Relaxed structures from a DFT study of Pt on Ag's site at the 1/2⟨110⟩ edge dislocation in Ag (Fm-3m)

They can include metastable forms and reference structures, such as a clean host or a free molecule. Learned potentials proposed many of the starting structures, and made any amorphous part.

The defect in the dipole's cell (Ag743Pt), relaxed in PBEsol with the first 500 atoms held:
744
Lattice="44.7243 0 0 0.0742 28.0606 2.4825 0 0 9.93" pbc="T T T"
Ag 2.851 1.278 0.74
Ag 17.828 1.309 0.727
Ag 5.831 1.37 0.713
Ag 8.823 1.406 0.7
Ag 11.834 1.407 0.698
Ag 14.84 1.382 0.706
Ag 26.768 0.944 0.816
Ag 29.738 0.881 0.825
Ag 32.713 0.858 0.827
Ag 35.686 0.871 0.828
Ag 38.652 0.923 0.821
Ag 41.619 1.02 0.801
Ag 23.794 1.052 0.793
Ag 44.594 1.149 0.772
Ag 20.813 1.187 0.76
Ag 2.205 8.219 0.763
Ag 18.615 8.267 0.823
Ag 4.942 8.344 0.886
Ag 15.89 8.344 0.969
Ag 7.666 8.354 1.034
Ag 10.408 8.318 1.119
Ag 13.159 8.323 1.093
Ag 7.291 3.689 1.427
Ag 10.323 3.689 1.405
Ag 13.361 3.683 1.412
Ag 16.388 3.652 1.448
Ag 22.384 3.413 1.539
Ag 1.283 3.509 1.516
Ag 19.396 3.549 1.497
Ag 4.277 3.631 1.471
Ag 36.99 10.206 1.524
Ag 39.812 10.262 1.542
Ag 28.304 3.215 1.581
Ag 31.247 3.175 1.585
Ag 34.188 3.17 1.587
Ag 37.128 3.201 1.586
Ag 25.353 3.294 1.567
Ag 40.073 3.27 1.574
Ag 43.03 3.377 1.551
Ag 42.62 10.367 1.566
Ag 0.684 10.513 1.605
Ag 39.712 17.345 1.584
Ag 3.462 10.659 1.667
Ag 6.243 10.733 1.748
Ag 17.342 10.686 1.708
Ag 42.49 17.479 1.653
Ag 0.55 17.631 1.697
Ag 3.353 17.748 1.724
Ag 6.171 17.817 1.743
Ag 14.646 17.824 1.748
Ag 9.02 10.729 1.817
Ag 11.79 10.718 1.832
Ag 14.562 10.723 1.789
Ag 8.997 17.844 1.758
Ag 11.822 17.844 1.761
Ag 8.808 5.973 2.09
Ag 11.844 5.965 2.076
Ag 14.892 5.957 2.115
Ag 17.975 5.896 2.209
Ag 5.738 5.956 2.161
Ag 41.464 5.625 2.344
Ag 23.972 5.651 2.331
Ag 44.409 5.737 2.311
Ag 21.005 5.773 2.288
Ag 2.676 5.865 2.253
Ag 29.819 5.511 2.363
Ag 32.726 5.492 2.366
Ag 35.631 5.503 2.367
Ag 38.542 5.545 2.361
Ag 26.904 5.562 2.354
Ag 38.371 12.588 2.378
Ag 41.173 12.672 2.41
Ag 43.964 12.809 2.443
Ag 7.437 27.154 2.445
Ag 10.408 27.176 2.444
Ag 13.383 27.163 2.445
Ag 2.026 12.96 2.481
Ag 4.818 13.067 2.527
Ag 40.976 19.775 2.482
Ag 40.269 26.726 2.541
Ag 43.249 26.849 2.509
Ag 1.503 26.981 2.479
Ag 19.326 27.015 2.471
Ag 4.472 27.089 2.455
Ag 16.354 27.112 2.452
Ag 7.614 13.105 2.576
Ag 10.404 13.104 2.605
Ag 13.193 13.098 2.594
Ag 15.985 13.076 2.55
Ag 43.745 19.926 2.555
Ag 1.839 20.052 2.575
Ag 4.688 20.14 2.578
Ag 7.549 20.188 2.581
Ag 10.413 20.203 2.584
Ag 13.275 20.193 2.583
Ag 34.289 26.625 2.573
Ag 37.287 26.649 2.564
Ag 1.36 1.215 3.238
Ag 4.34 1.331 3.207
Ag 19.32 1.252 3.226
Ag 7.325 1.394 3.187
Ag 10.328 1.41 3.181
Ag 13.339 1.399 3.183
Ag 16.335 1.353 3.197
Ag 34.17 7.833 3.171
Ag 37.033 7.854 3.174
Ag 39.893 7.911 3.177
Ag 42.737 8.008 3.181
Ag 0.821 8.142 3.21
Ag 39.749 14.986 3.238
Ag 28.253 0.907 3.305
Ag 31.225 0.865 3.309
Ag 34.2 0.86 3.31
Ag 37.169 0.891 3.308
Ag 25.282 0.993 3.289
Ag 40.134 0.966 3.295
Ag 22.304 1.118 3.26
Ag 43.105 1.082 3.269
Ag 19.987 8.192 3.252
Ag 3.578 8.291 3.299
Ag 42.539 15.107 3.282
Ag 0.601 15.26 3.319
Ag 17.251 8.322 3.375
Ag 6.304 8.363 3.445
Ag 3.395 15.386 3.351
Ag 6.198 15.457 3.383
Ag 9.004 15.478 3.409
Ag 11.808 15.476 3.415
Ag 14.612 15.46 3.395
Ag 0.195 22.325 3.434
Ag 3.134 22.431 3.405
Ag 6.052 22.502 3.391
Ag 8.961 22.537 3.387
Ag 11.866 22.54 3.388
Ag 14.774 22.515 3.392
Ag 14.527 8.338 3.522
Ag 41.941 22.197 3.485
Ag 9.034 8.334 3.572
Ag 11.785 8.315 3.603
Ag 38.895 22.092 3.571
Ag 5.781 3.67 3.93
Ag 8.806 3.692 3.894
Ag 11.843 3.686 3.887
Ag 14.876 3.675 3.91
Ag 23.871 3.349 4.037
Ag 41.549 3.32 4.047
Ag 44.516 3.442 4.017
Ag 20.892 3.481 4.002
Ag 2.778 3.575 3.977
Ag 17.894 3.609 3.955
Ag 38.402 10.228 4.015
Ag 41.218 10.309 4.035
Ag 26.83 3.249 4.058
Ag 29.776 3.19 4.066
Ag 32.718 3.168 4.068
Ag 35.658 3.181 4.069
Ag 38.599 3.23 4.064
Ag 44.016 10.436 4.065
Ag 2.073 10.59 4.115
Ag 41.101 17.405 4.104
Ag 4.852 10.708 4.189
Ag 15.952 10.715 4.233
Ag 43.88 17.557 4.16
Ag 1.949 17.695 4.195
Ag 4.76 17.789 4.216
Ag 7.584 17.835 4.234
Ag 10.41 17.846 4.244
Ag 13.234 17.837 4.239
Ag 43.327 24.556 4.23
Ag 1.575 24.684 4.197
Ag 4.529 24.784 4.176
Ag 7.472 24.844 4.168
Ag 16.298 24.805 4.175
Ag 10.412 24.866 4.168
Ag 13.353 24.854 4.169
Ag 7.633 10.738 4.27
Ag 10.406 10.721 4.314
Ag 13.175 10.72 4.3
Ag 37.328 24.352 4.319
Ag 40.337 24.427 4.273
Ag 16.433 5.937 4.64
Ag 7.278 5.972 4.6
Ag 10.327 5.968 4.559
Ag 13.363 5.963 4.571
Ag 19.499 5.839 4.736
Ag 4.199 5.92 4.693
Ag 28.363 5.532 4.842
Ag 31.273 5.498 4.847
Ag 34.178 5.494 4.849
Ag 37.086 5.52 4.848
Ag 25.441 5.602 4.827
Ag 40.001 5.581 4.837
Ag 22.495 5.708 4.795
Ag 42.932 5.678 4.812
Ag 1.173 5.801 4.769
Ag 39.773 12.623 4.877
Ag 42.57 12.736 4.909
Ag 0.633 12.886 4.944
Ag 39.609 19.711 4.902
Ag 2.988 27.04 4.948
Ag 5.954 27.127 4.931
Ag 14.869 27.143 4.93
Ag 17.839 27.069 4.942
Ag 8.922 27.17 4.926
Ag 11.896 27.174 4.927
Ag 3.421 13.022 4.986
Ag 6.216 13.094 5.035
Ag 42.354 19.851 5.01
Ag 38.779 26.68 5.037
Ag 41.759 26.784 5.008
Ag 44.739 26.916 4.976
Ag 20.815 26.952 4.968
Ag 9.01 13.107 5.078
Ag 11.798 13.101 5.087
Ag 14.588 13.092 5.058
Ag 0.425 19.994 5.052
Ag 3.261 20.101 5.06
Ag 6.118 20.168 5.062
Ag 8.981 20.199 5.065
Ag 11.844 20.201 5.067
Ag 14.705 20.178 5.064
Ag 35.791 26.632 5.053
Ag 44.594 1.149 5.736
Ag 20.813 1.187 5.725
Ag 2.851 1.278 5.705
Ag 17.828 1.309 5.692
Ag 5.831 1.37 5.678
Ag 8.823 1.406 5.665
Ag 11.834 1.407 5.663
Ag 14.84 1.382 5.671
Ag 35.602 7.84 5.655
Ag 38.464 7.878 5.658
Ag 41.318 7.954 5.66
Ag 44.147 8.07 5.673
Ag 2.206 8.219 5.728
Ag 41.145 15.039 5.744
Ag 26.768 0.944 5.781
Ag 29.738 0.881 5.79
Ag 32.713 0.858 5.792
Ag 35.686 0.87 5.793
Ag 38.651 0.923 5.786
Ag 41.619 1.02 5.766
Ag 23.794 1.052 5.758
Ag 18.615 8.267 5.788
Ag 43.932 15.184 5.784
Ag 1.997 15.329 5.818
Ag 4.796 15.429 5.849
Ag 4.942 8.344 5.851
Ag 15.89 8.344 5.934
Ag 7.601 15.472 5.88
Ag 10.407 15.479 5.898
Ag 13.21 15.471 5.89
Ag 43.437 22.262 5.939
Ag 1.668 22.382 5.9
Ag 4.594 22.471 5.879
Ag 7.507 22.523 5.871
Ag 10.414 22.542 5.87
Ag 13.32 22.531 5.872
Ag 16.231 22.489 5.879
Ag 7.666 8.354 5.999
Ag 40.428 22.137 6.005
Ag 10.408 8.318 6.084
Ag 13.159 8.323 6.058
Ag 4.277 3.631 6.436
Ag 7.291 3.689 6.392
Ag 10.324 3.689 6.37
Ag 13.361 3.683 6.378
Ag 16.388 3.652 6.413
Ag 28.304 3.215 6.546
Ag 25.353 3.294 6.532
Ag 40.073 3.27 6.54
Ag 22.384 3.413 6.504
Ag 43.03 3.377 6.516
Ag 1.283 3.509 6.481
Ag 19.396 3.549 6.462
Ag 36.99 10.206 6.489
Ag 39.812 10.262 6.507
Ag 42.62 10.367 6.531
Ag 39.712 17.345 6.549
Ag 31.247 3.175 6.55
Ag 34.188 3.17 6.552
Ag 37.128 3.201 6.55
Ag 0.684 10.512 6.57
Ag 3.462 10.659 6.632
Ag 42.49 17.479 6.618
Ag 8.942 24.859 6.65
Ag 6.243 10.733 6.713
Ag 17.343 10.687 6.673
Ag 0.55 17.631 6.662
Ag 3.353 17.748 6.689
Ag 6.171 17.817 6.708
Ag 8.997 17.844 6.723
Ag 11.822 17.844 6.725
Ag 14.646 17.824 6.713
Ag 41.834 24.489 6.733
Ag 0.092 24.622 6.695
Ag 3.054 24.738 6.667
Ag 6.001 24.819 6.653
Ag 14.825 24.834 6.654
Ag 17.773 24.765 6.664
Ag 11.883 24.864 6.651
Ag 9.02 10.73 6.781
Ag 11.79 10.718 6.797
Ag 14.563 10.723 6.754
Ag 38.835 24.379 6.779
Ag 11.843 5.965 7.041
Ag 5.738 5.956 7.126
Ag 8.807 5.973 7.055
Ag 14.893 5.957 7.08
Ag 2.676 5.865 7.218
Ag 17.974 5.896 7.174
Ag 29.819 5.511 7.328
Ag 32.726 5.492 7.331
Ag 35.631 5.503 7.332
Ag 38.542 5.546 7.326
Ag 26.904 5.562 7.319
Ag 41.464 5.625 7.309
Ag 23.972 5.651 7.296
Ag 44.409 5.737 7.276
Ag 21.005 5.773 7.252
Ag 38.371 12.589 7.343
Ag 41.173 12.673 7.375
Ag 43.964 12.809 7.408
Ag 2.026 12.96 7.446
Ag 40.976 19.775 7.447
Ag 1.503 26.981 7.444
Ag 19.326 27.015 7.436
Ag 4.472 27.089 7.42
Ag 16.354 27.112 7.416
Ag 7.437 27.154 7.41
Ag 10.408 27.176 7.409
Ag 13.383 27.163 7.411
Ag 4.818 13.067 7.492
Ag 7.614 13.105 7.541
Ag 15.985 13.076 7.515
Ag 43.745 19.926 7.52
Ag 1.839 20.052 7.54
Ag 4.688 20.14 7.543
Ag 7.549 20.188 7.546
Ag 10.413 20.203 7.549
Ag 13.275 20.193 7.548
Ag 34.289 26.625 7.538
Ag 37.287 26.649 7.529
Ag 40.269 26.726 7.506
Ag 43.249 26.849 7.474
Ag 10.404 13.104 7.57
Ag 13.192 13.098 7.559
Ag 10.327 1.41 8.146
Ag 13.339 1.398 8.148
Ag 34.17 7.833 8.136
Ag 37.033 7.854 8.139
Ag 39.893 7.911 8.141
Ag 42.737 8.008 8.146
Ag 22.304 1.118 8.225
Ag 43.105 1.082 8.234
Ag 1.36 1.215 8.203
Ag 4.34 1.331 8.172
Ag 19.32 1.252 8.191
Ag 7.325 1.394 8.152
Ag 16.335 1.353 8.162
Ag 0.821 8.142 8.175
Ag 19.987 8.192 8.217
Ag 39.749 14.986 8.203
Ag 42.539 15.107 8.247
Ag 28.253 0.907 8.27
Ag 31.225 0.865 8.274
Ag 34.2 0.86 8.275
Ag 37.169 0.891 8.273
Ag 25.282 0.993 8.254
Ag 40.134 0.966 8.26
Ag 3.578 8.291 8.264
Ag 17.251 8.322 8.34
Ag 0.601 15.26 8.284
Ag 3.395 15.386 8.316
Ag 6.198 15.457 8.348
Ag 6.304 8.363 8.41
Ag 9.004 15.478 8.374
Ag 11.808 15.476 8.38
Ag 14.612 15.46 8.36
Ag 41.941 22.198 8.45
Ag 0.196 22.325 8.399
Ag 3.134 22.43 8.37
Ag 6.052 22.502 8.356
Ag 8.961 22.537 8.352
Ag 11.866 22.54 8.353
Ag 14.774 22.515 8.357
Ag 9.034 8.333 8.537
Ag 14.527 8.338 8.487
Ag 38.895 22.092 8.536
Ag 11.785 8.315 8.568
Ag 2.778 3.575 8.942
Ag 17.894 3.609 8.92
Ag 5.782 3.67 8.895
Ag 8.805 3.692 8.86
Ag 11.843 3.686 8.852
Ag 14.877 3.675 8.874
Ag 26.83 3.249 9.023
Ag 29.776 3.19 9.031
Ag 32.718 3.168 9.033
Ag 35.658 3.181 9.034
Ag 38.599 3.23 9.029
Ag 23.871 3.349 9.002
Ag 41.55 3.319 9.012
Ag 44.516 3.442 8.982
Ag 20.893 3.481 8.967
Ag 38.402 10.228 8.98
Ag 41.218 10.309 9
Ag 44.016 10.436 9.03
Ag 2.073 10.59 9.08
Ag 41.101 17.405 9.068
Ag 43.88 17.557 9.124
Ag 4.529 24.783 9.141
Ag 7.472 24.844 9.133
Ag 16.298 24.805 9.14
Ag 10.413 24.866 9.133
Ag 13.353 24.854 9.134
Ag 4.852 10.708 9.154
Ag 7.633 10.737 9.235
Ag 15.952 10.715 9.198
Ag 1.949 17.695 9.159
Ag 4.761 17.789 9.18
Ag 7.584 17.835 9.198
Ag 10.41 17.847 9.208
Ag 13.234 17.837 9.203
Ag 40.337 24.427 9.238
Ag 43.327 24.556 9.195
Ag 1.575 24.684 9.162
Ag 10.405 10.721 9.279
Ag 13.175 10.721 9.265
Ag 37.328 24.352 9.284
Ag 10.328 5.968 9.524
Ag 13.363 5.963 9.535
Ag 16.434 5.937 9.606
Ag 7.278 5.973 9.566
Ag 1.173 5.801 9.734
Ag 19.5 5.839 9.701
Ag 4.199 5.92 9.658
Ag 28.363 5.532 9.807
Ag 31.273 5.498 9.812
Ag 34.178 5.494 9.814
Ag 37.086 5.52 9.813
Ag 25.441 5.602 9.792
Ag 40.001 5.581 9.802
Ag 22.495 5.708 9.76
Ag 42.932 5.678 9.777
Ag 39.773 12.623 9.842
Ag 42.57 12.736 9.874
Ag 0.633 12.886 9.909
Ag 39.609 19.711 9.866
Ag 44.739 26.916 9.94
Ag 2.988 27.04 9.912
Ag 20.815 26.952 9.932
Ag 5.954 27.127 9.895
Ag 14.869 27.143 9.894
Ag 17.839 27.069 9.906
Ag 8.921 27.17 9.89
Ag 11.896 27.174 9.892
Ag 3.421 13.022 9.951
Ag 6.216 13.094 10
Ag 9.01 13.106 10.043
Ag 14.588 13.092 10.023
Ag 42.354 19.851 9.974
Ag 0.425 19.994 10.016
Ag 3.261 20.101 10.024
Ag 6.118 20.168 10.026
Ag 8.981 20.199 10.029
Ag 11.844 20.201 10.031
Ag 14.705 20.178 10.028
Ag 35.791 26.632 10.017
Ag 38.779 26.68 10.001
Ag 41.759 26.784 9.972
Ag 11.798 13.101 10.052
Ag 35.602 7.84 10.62
Ag 38.464 7.878 10.623
Ag 41.318 7.954 10.625
Ag 44.147 8.07 10.638
Ag 41.145 15.039 10.708
Ag 43.932 15.184 10.748
Ag 1.997 15.329 10.782
Ag 4.796 15.429 10.813
Ag 7.601 15.472 10.844
Ag 4.595 22.471 10.843
Ag 7.507 22.523 10.835
Ag 10.414 22.542 10.834
Ag 13.32 22.531 10.836
Ag 16.231 22.489 10.843
Ag 10.406 15.479 10.862
Ag 13.21 15.471 10.854
Ag 43.437 22.262 10.903
Ag 1.668 22.382 10.864
Ag 40.428 22.137 10.969
Ag 3.054 24.739 11.631
Ag 6.002 24.819 11.617
Ag 14.825 24.834 11.618
Ag 17.773 24.765 11.628
Ag 8.943 24.859 11.614
Ag 11.883 24.864 11.615
Ag 38.835 24.379 11.743
Ag 41.834 24.489 11.697
Ag 0.092 24.622 11.659
Ag 21.371 8.113 0.734
Ag 28.517 10.224 1.527
Ag 31.34 10.193 1.512
Ag 34.165 10.188 1.512
Ag 25.702 10.291 1.551
Ag 22.903 10.406 1.585
Ag 20.121 10.562 1.635
Ag 25.843 17.372 1.573
Ag 23.062 17.513 1.654
Ag 20.273 17.664 1.696
Ag 17.466 17.768 1.726
Ag 32.773 19.718 2.15
Ag 30.026 19.703 2.209
Ag 35.521 19.692 2.204
Ag 32.762 12.556 2.338
Ag 35.566 12.558 2.35
Ag 38.247 19.675 2.344
Ag 27.155 12.621 2.377
Ag 29.958 12.568 2.352
Ag 24.356 12.706 2.421
Ag 27.303 19.699 2.361
Ag 21.567 12.854 2.458
Ag 18.779 12.996 2.5
Ag 24.577 19.803 2.487
Ag 25.291 26.752 2.535
Ag 22.307 26.883 2.501
Ag 21.806 19.959 2.551
Ag 18.985 20.079 2.572
Ag 16.136 20.154 2.579
Ag 31.276 26.63 2.573
Ag 28.274 26.664 2.562
Ag 31.307 7.837 3.17
Ag 25.595 7.934 3.179
Ag 28.447 7.868 3.173
Ag 22.768 8.043 3.196
Ag 31.374 14.934 3.155
Ag 34.161 14.929 3.153
Ag 36.953 14.933 3.188
Ag 25.788 15.015 3.238
Ag 28.583 14.951 3.185
Ag 22.999 15.146 3.289
Ag 20.212 15.298 3.326
Ag 17.416 15.407 3.36
Ag 20.63 22.356 3.429
Ag 17.692 22.454 3.403
Ag 23.608 22.23 3.477
Ag 26.651 22.117 3.567
Ag 29.731 22.07 3.659
Ag 32.777 22.068 3.68
Ag 35.818 22.06 3.654
Ag 32.769 17.316 3.921
Ag 35.541 17.3 3.949
Ag 29.927 10.205 4.001
Ag 32.752 10.189 3.993
Ag 35.578 10.194 3.999
Ag 24.3 10.343 4.049
Ag 27.108 10.253 4.019
Ag 27.223 17.331 4.03
Ag 29.994 17.31 3.952
Ag 38.321 17.309 4.024
Ag 21.511 10.483 4.09
Ag 24.454 17.437 4.106
Ag 18.733 10.634 4.151
Ag 21.668 17.594 4.16
Ag 18.871 17.723 4.195
Ag 16.057 17.801 4.22
Ag 22.225 24.59 4.222
Ag 19.252 24.715 4.191
Ag 31.259 24.347 4.347
Ag 34.299 24.343 4.347
Ag 28.227 24.366 4.32
Ag 25.217 24.456 4.268
Ag 31.399 19.715 4.647
Ag 34.15 19.71 4.645
Ag 28.556 12.584 4.847
Ag 31.359 12.561 4.825
Ag 34.162 12.556 4.824
Ag 36.968 12.568 4.845
Ag 28.665 19.683 4.763
Ag 36.886 19.673 4.752
Ag 25.754 12.651 4.884
Ag 22.961 12.777 4.923
Ag 25.943 19.739 4.916
Ag 20.175 12.93 4.961
Ag 17.383 13.046 5.007
Ag 23.196 19.886 5.008
Ag 20.399 20.025 5.048
Ag 26.782 26.702 5.034
Ag 23.798 26.817 5.001
Ag 17.562 20.122 5.059
Ag 29.773 26.641 5.051
Ag 32.782 26.624 5.056
Ag 32.765 14.933 5.632
Ag 35.556 14.928 5.649
Ag 29.877 7.85 5.654
Ag 32.738 7.833 5.653
Ag 27.019 7.897 5.657
Ag 24.177 7.984 5.667
Ag 21.372 8.115 5.699
Ag 29.976 14.94 5.651
Ag 27.185 14.968 5.691
Ag 38.351 14.95 5.695
Ag 24.395 15.074 5.748
Ag 21.608 15.225 5.79
Ag 18.815 15.36 5.826
Ag 16.014 15.44 5.861
Ag 22.111 22.297 5.933
Ag 19.157 22.41 5.896
Ag 25.118 22.17 6.001
Ag 28.186 22.071 6.106
Ag 37.353 22.066 6.101
Ag 31.258 22.07 6.158
Ag 34.295 22.064 6.156
Ag 31.382 17.316 6.41
Ag 34.154 17.31 6.41
Ag 28.517 10.224 6.493
Ag 31.338 10.197 6.479
Ag 34.164 10.189 6.477
Ag 25.703 10.291 6.517
Ag 28.605 17.308 6.485
Ag 36.929 17.297 6.466
Ag 22.905 10.411 6.551
Ag 20.122 10.563 6.6
Ag 25.838 17.37 6.564
Ag 23.06 17.518 6.617
Ag 20.272 17.664 6.663
Ag 17.466 17.768 6.691
Ag 23.717 24.523 6.727
Ag 20.735 24.656 6.688
Ag 29.738 24.347 6.819
Ag 32.779 24.346 6.833
Ag 35.816 24.342 6.819
Ag 26.721 24.399 6.777
Ag 32.775 19.719 7.115
Ag 30.032 19.704 7.172
Ag 35.521 19.691 7.17
Ag 27.155 12.617 7.349
Ag 29.953 12.579 7.319
Ag 32.76 12.558 7.303
Ag 35.565 12.559 7.315
Ag 27.304 19.672 7.332
Ag 38.247 19.675 7.31
Ag 24.361 12.718 7.388
Ag 21.569 12.854 7.423
Ag 24.571 19.814 7.448
Ag 18.78 12.997 7.465
Ag 21.803 19.961 7.518
Ag 18.985 20.079 7.538
Ag 16.135 20.155 7.544
Ag 31.275 26.628 7.537
Ag 28.276 26.663 7.527
Ag 25.291 26.753 7.501
Ag 22.305 26.885 7.466
Ag 31.307 7.838 8.135
Ag 25.595 7.935 8.144
Ag 28.447 7.869 8.138
Ag 31.37 14.936 8.121
Ag 34.159 14.929 8.117
Ag 22.768 8.043 8.16
Ag 36.953 14.933 8.153
Ag 25.794 15.028 8.21
Ag 28.575 14.966 8.16
Ag 23.002 15.147 8.254
Ag 20.214 15.298 8.29
Ag 17.416 15.407 8.326
Ag 23.604 22.233 8.445
Ag 20.628 22.358 8.394
Ag 17.692 22.454 8.368
Ag 26.651 22.105 8.532
Ag 29.733 22.065 8.625
Ag 32.776 22.068 8.644
Ag 35.817 22.06 8.62
Ag 29.99 17.312 8.92
Ag 32.762 17.316 8.886
Ag 35.539 17.3 8.914
Ag 29.927 10.206 8.966
Ag 32.752 10.188 8.958
Ag 35.578 10.194 8.964
Ag 24.301 10.345 9.014
Ag 27.108 10.254 8.986
Pt 27.223 17.329 8.994
Ag 38.32 17.309 8.989
Ag 21.511 10.483 9.055
Ag 18.733 10.634 9.116
Ag 24.456 17.435 9.069
Ag 21.676 17.594 9.125
Ag 18.874 17.723 9.16
Ag 16.058 17.801 9.185
Ag 25.22 24.451 9.233
Ag 22.224 24.591 9.189
Ag 19.252 24.715 9.157
Ag 31.259 24.348 9.312
Ag 34.298 24.343 9.312
Ag 28.227 24.363 9.282
Ag 31.395 19.717 9.612
Ag 34.148 19.709 9.611
Ag 28.657 19.67 9.723
Ag 36.885 19.672 9.716
Ag 28.556 12.59 9.814
Ag 31.36 12.56 9.789
Ag 34.164 12.555 9.788
Ag 36.969 12.568 9.81
Ag 25.755 12.658 9.85
Ag 22.96 12.775 9.887
Ag 20.174 12.93 9.926
Ag 25.948 19.716 9.87
Ag 17.383 13.045 9.972
Ag 23.202 19.886 9.973
Ag 20.402 20.024 10.013
Ag 17.563 20.122 10.023
Ag 29.772 26.641 10.016
Ag 32.783 26.625 10.021
Ag 26.783 26.701 9.998
Ag 23.799 26.815 9.965
Ag 29.877 7.849 10.618
Ag 32.739 7.832 10.618
Ag 27.019 7.897 10.623
Ag 24.177 7.984 10.631
Ag 29.984 14.934 10.62
Ag 32.769 14.932 10.595
Ag 35.556 14.928 10.614
Ag 27.186 14.991 10.652
Ag 38.351 14.95 10.66
Ag 24.388 15.069 10.717
Ag 21.605 15.225 10.755
Ag 16.014 15.44 10.825
Ag 18.815 15.36 10.79
Ag 22.11 22.295 10.898
Ag 19.157 22.41 10.861
Ag 25.124 22.152 10.96
Ag 28.203 22.077 11.065
Ag 31.259 22.069 11.124
Ag 34.293 22.063 11.121
Ag 37.353 22.066 11.066
Ag 28.609 17.316 11.423
Ag 31.383 17.314 11.378
Ag 34.154 17.31 11.374
Ag 36.93 17.296 11.43
Ag 26.721 24.396 11.739
Ag 23.722 24.517 11.689
Ag 20.736 24.656 11.653
Ag 32.779 24.346 11.798
Ag 35.815 24.342 11.783
Ag 29.742 24.353 11.784
